Calculated properties

When B1 aluminum nitride (-1.5% [001] uniaxial strain) is calculated with MN12-L, the electron effective mass is 0.35 m_0.